Calculations on B2AsP in No. 115 with r2SCAN+rVV10 yield an enthalpy of formation of -0.29 eV atom⁻¹. Calculations on V4CAs3 in No. 194 with GGA-PBEsol yield an enthalpy of formation of -0.58 eV atom⁻¹. With r2SCAN meta-GGA, we obtain for ZrMo6S8 in No. 2 an enthalpy of formation of -0.97 eV atom⁻¹. Calculations on Ca3Sb2 in No. 164 with r2SCANh yield an enthalpy of formation of -1.23 eV atom⁻¹. In the lab, Ca3Sb2 (P-3m1) shows a formation enthalpy of -728 kJ/mol (La2O3 type (D5_2), 298 K). With r2SCAN meta-GGA, we obtain for defect pyrochlore Pb4Ru4O13 an enthalpy of formation of -1.26 eV atom⁻¹. With r2SCAN meta-GGA, we obtain for Be3Si6H8F6 in No. 5 an enthalpy of formation of -1.31 eV atom⁻¹. Calculations on RbInTe2 in I4/mcm with HSE06 hybrid DFT yield an enthalpy of formation of -0.84 eV atom⁻¹. Calculations on CaHf3C2N2 in No. 166 with r2SCAN meta-GGA yield an enthalpy of formation of -1.44 eV atom⁻¹. With r2SCAN meta-GGA, we obtain for Sc6TeO12 in No. 148 an enthalpy of formation of -3.35 eV atom⁻¹. With r2SCAN+rVV10, we obtain for NaAgGaAlO4 in No. 7 an enthalpy of formation of -2.10 eV atom⁻¹. Calculations on hexagonal perovskite BaNiO3 with r2SCAN+U+rVV10 yield an enthalpy of formation of -1.89 eV atom⁻¹. Calculations on Sc2Tc3Si in No. 166 with r2SCAN meta-GGA yield an enthalpy of formation of -0.51 eV atom⁻¹.